* Zn7S2Se2Te3 in R3m: PET-OMat-S+D3(BJ) (machine-learned potential) (remark: without LO-TO splitting) top zone-centre optical mode 313 cm^-1